A15 Mo$_3$Al / DFT (r2SCAN) / formation energy: -0.26 eV per atom
hexagonal NbB$_2$ / DFT (r2SCAN) / formation energy: -0.76 eV per atom [measured: formation enthalpy = -246.9 kJ/mol (hexagonal)]
BeAl$_2$SnAs$_4$ (I$\bar{4}$, tetragonal) / DFT (r2SCAN) / formation energy: -0.43 eV per atom
BaCu7Tl3P16 (P-43n) / DFT (r2SCAN) / formation energy: -0.24 eV per atom
La$_3$AlS$_6$ (Pnn2, orthorhombic) / DFT (r2SCAN) / formation energy: -2.20 eV per atom
chalcopyrite BeSiN$_2$ (I$\bar{4}$2d, tetragonal) / DFT (r2SCAN) / formation energy: -1.40 eV per atom
Sr2Pt (Fm-3m) / r2SCAN+rVV10 / formation energy: -0.68 eV per atom
SrLa$_4$Ti$_4$O$_{15}$ (P$\bar{3}$c1, trigonal) / DFT (PBEsol) / formation energy: -3.39 eV per atom
BaMg$_3$Hg$_2$ (P6/mmm, hexagonal) / DFT (PBEsol) / formation energy: -0.36 eV per atom
Na$_2$TlAgF$_6$ (R3, rhombohedral) / hybrid DFT (HSE06) / formation energy: -2.13 eV per atom
BiCl$_3$ (P6$_3$/m, hexagonal) / r2SCAN+rVV10 / formation energy: -1.21 eV per atom [measured: BiCl3 (phase not stated): formation enthalpy = -379.1 kJ/mol (298 K)]
CsSnBr$_2$F (Cmcm, orthorhombic) / DFT (r2SCAN) / formation energy: -1.71 eV per atom
RbK2As (Fm-3m) / r2SCAN+rVV10 / formation energy: -0.46 eV per atom
KAcO$_2$ (I4$_1$/amd, tetragonal) / DFT (r2SCAN) / formation energy: -2.74 eV per atom
PdHg2 (P4/mmm) / r2SCAN+rVV10 / formation energy: -0.18 eV per atom
perite PbBiO$_2$Cl / DFT (r2SCAN) / formation energy: -1.43 eV per atom